We ran HSE06 hybrid DFT on MgSi8As10 (C2/m) and found that its calculated minimum direct energy gap is 0.90 eV. We ran HSE06 hybrid DFT on SnIrTe (P2_1/c) and found that its calculated minimum direct energy gap is 0.87 eV. When CuIn3Se5 (Pm) is calculated with r2SCAN+rVV10, the cell volume per atom is 26.1 Å³/atom. We ran r2SCAN+U+rVV10 on BiCuO2 (P21/m) and found that its E_form is -1.05 eV atom⁻¹. We ran r2SCAN meta-GGA on Ti3H (P-3m1) and found that its bulk elastic modulus is 122 GPa. We ran r2SCAN+rVV10 on CaMn(BO3)2 (R-3) and found that its net spin moment is 0.00 Bohr magnetons per atom. We ran r2SCAN meta-GGA on SrLa2Sb5Se4S8 (P1) and found that its G is 15 GPa and its modulus of elasticity is 39 GPa. We ran r2SCAN meta-GGA on the (100) surface plane of CaMgPd (Pnma) and found that its work function φ is 2.66 eV. When a neutral Cu vacancy in Cu2WTe4 (I-42m) (Cu-rich) is calculated with r2SCAN+rVV10, the E_form is 1.06 eV. We ran r2SCAN+rVV10 on Na3CoPt2Sn3 (P-62m) and found that its density ρ is 8.01 g/cm³, its ΔE vs. competing phases is 215 meV/atom, its atomisation energy per atom is 3.64 eV atom⁻¹ and its density of states at the Fermi energy is 0.39 per eV per atom. We ran HSE06 hybrid DFT on Mg4TeSe2S (Pmm2) and found that its calculated energy gap is 2.41 eV. When Li2Ni2Ga3 (R-3m) is calculated with r2SCAN, harmonic, the r2SCAN-calculated lowest optical vibrational frequency at Γ (minus sign for imaginary modes) is 112 cm-1, the r2SCAN frequency of the highest-lying Γ phonon before the LO-TO correction is 467 cm-1, the r2SCAN minimum phonon frequency ω_min over cell-doubling modes (< 0 if imaginary) is 65 cm-1, the frequency of the most unstable phonon mode from r2SCAN (negative, or 0 if all modes are stable) is 0 cm-1, the maximum phonon energy ħω_max (r²SCAN) is 479 cm-1 and the first moment of the normalized r2SCAN phonon density of states is 218 cm-1. We ran r2SCAN meta-GGA on Sc2TaNbSi4O16 (P-4m2) and found that its G is 114 GPa and its modulus of elasticity is 295 GPa. We ran r2SCAN meta-GGA on Ti3TaSn2C3 (P21/m) and found that its E_form is -0.72 eV atom⁻¹. We ran r2SCAN+rVV10 on Cs4ZnSe3 (P-1) and found that its calculated minimum direct energy gap is 2.30 eV. We ran r2SCAN+rVV10 on VO2F·H2O (P2_1) and found that its density ρ is 3.04 g/cm³, its ΔE vs. competing phases is 2 meV/atom and its atomisation energy per atom is 4.71 eV atom⁻¹.